B3LYP-D4/C-PCM gives the fourth transition state in the aqueous cleavage of the Si-N bond of Si(NH2)2F-NHSiH3 (a cluster model of silicon nitride) by HF with H3O⁺ (3 further explicit waters, etchant at 1 mol/L, its parts already together, associative path; at this point: 2 H transfers) a d(Si–N) for the bond to the leaving group of 1.841 Å and an imaginary frequency magnitude of 522 cm⁻¹.

PBEsol on r²SCAN+rVV10 geometries predicts that a free-standing (110) film of 10 cation layers cut from zinc blende (F-43m) AlN (indexed on a 4.4 × 4.4 × 4.4 Å cell, 2×2 cell, with 3 H2O taken up on each face per 54 Å² cell) (remark: the same calculation in r2SCAN+rVV10 missed its lab check) has a surface energy per unit area (mean of both faces, relative to the crystal and free H2O at 0 K) of -0.4 J m⁻² and an adsorption energy per H2O relative to the bare film (negative if favorable) of -3.211 eV.

r²SCAN+rVV10 predicts that the removal of one surface atom as CuBr(g) on Br adsorbed on clean Cu(111), coverage 4.6 nm⁻² (A = 0.66 nm² per surface cell) (remark: not checked against measurements; an upper bound) has a minimum removal energy over the sites sampled, any ligands coming from the surface of 4.85 eV.

r²SCAN+rVV10 predicts that the etch step F2(g) → F (on a further Si and a further Si) + F (on the site's own Si), with the surface's Si-Si parted (the first reaction of F2 near the Si-Ge dimer bond of (*Ge)2(*GeH)SiH; Ge in place of three of the site's Si neighbours) on Si(100) 2×1 with both atoms of every dimer bearing one H (A = 1.18 nm² per surface cell) (remark: this method missed its lab check on barriers; another bond may react more easily; no saddle was found) has an energy barrier from the start of the reaction path of 0.00 eV.

ωB97M-V//ωB97X-D3(BJ) predicts that the gas-phase dissociation AlMe3(C2H4)⁺ → AlMe3⁺ + C2H4 (remark: not checked against measurements) has a 0 K dissociation energy of 0.86 eV.

ωB97M(2)//PBE0-D3(BJ) predicts that the gas-phase reaction WO2Cl2 → WO2Cl + Cl has a ΔHr(T = 298 K) of 447.8 kJ/mol.

RPBE ΔSCF on r²SCAN+rVV10 geometries gives a surface Co atom (bonded to 7 Si, and to C of the adsorbate; 0.2 Å below the adsorbate-free surface's top heavy atom; one of 2 alike) beside reacted Co2(CO)8 (split into 2 × C4CoO4 (on Co and Si)) on CoSi2(111) (bare, Si-Co-Si termination) (adsorption density 0.91 nm⁻²) (remark: its lab check passed, but had no case like this; other products may be lower) a ΔEB(Co 2p3/2) relative to the substrate line of 0.31 eV.

binary-encounter-Bethe (BEB) theory on Hartree-Fock orbitals with an ωB97M-V threshold gives gaseous CH2Cl2 (name: dichloromethane) (remark: not checked against measurements) an electron energy E_max at peak ionization cross section of 72 eV.

r²SCAN gives tetragonal (P42/nmc) ZrO2 with Pb on 6.25% of the cation sites and compensating vacancies on 3.12% of the O sites (stress-free, one quasi-random Zr30Pb2O62 cell) (remark: not checked against measurements) a short lattice constant of the pseudocubic cell of 5.126 Å, a bpc (apc ≤ bpc ≤ cpc) of 5.175 Å and a long-axis lattice parameter of the pseudocubic cell of 5.175 Å.

HSE06 (partly with r²SCAN force constants) + T-matrix and Boltzmann transport predicts that Ge on Si's site in 4H-SiC (P63mc) (4H polytype, hexagonal (h) Si site, neutral, 1e20 defects/cm³, averaged over directions) (remark: the same calculation in r2SCAN missed its lab check) has a lattice thermal conductivity (LTC) at T = 200 K of 407 W m⁻¹ K⁻¹, a lattice thermal conductivity (LTC) at T = 400 K of 170 W m⁻¹ K⁻¹ and a lattice thermal conductivity (LTC) at T = 600 K of 113 W m⁻¹ K⁻¹.

transition-state theory on r²SCAN+rVV10 predicts that the reaction SiH3Me → SiH2Me* + H* (SiH3Me = methylsilane) on Cl-terminated Si0.5Ge0.5(100)-(2×1) (one Cl per dimer atom) (1.22 nm² surface unit cell, gas-phase pressure of 10 Pa) (remark: this method missed its lab check on sticking probabilities; one random arrangement of the alloy; the product can fall back, so it assumes a further step that takes 1 s; with estimated vibrations) has a log10 of the net rate per site in s⁻¹ at 150 °C, ignoring competing reactions of -19.2, a log10 of the net rate per site in s⁻¹ at 250 °C, ignoring competing reactions of -16.7, a log10 of the net rate per site in s⁻¹ at 350 °C, ignoring competing reactions of -16.0 and a log10 of the net rate per site in s⁻¹ at 450 °C, ignoring competing reactions of -15.5.

transition-state theory on rev-vdW-DF2//r²SCAN+rVV10 predicts that the reaction Ru(tmm)(CO)3 → Ru(tmm)(CO)2* + CO (Ru(tmm)(CO)3 = tricarbonyl(trimethylenemethane)ruthenium) at a full inhibitor layer of dichlorodimethylsilane (bound by SiMe2Cl2 + H* → SiC2H6Cl* + HCl; 2.6 per nm²), less one molecule per cell, on amorphous Si3N4 with 4.3 NH2 and 4.3 NH per nm² (1.16 nm² cell, gas at 10 Pa) (remark: not checked against measurements; an unconfirmed saddle; its edge-sharing tetrahedra may be unusually reactive; one patch of a glass that a learned potential made; the slab has a lower form; with estimated vibrations) has a log10 of the net rate per site in s⁻¹ at 150 °C, ignoring competing reactions of -17.1, a log10 of the net rate per site in s⁻¹ at 250 °C, ignoring competing reactions of -13.8 and a log10 of the net rate per site in s⁻¹ at 350 °C, ignoring competing reactions of -11.6.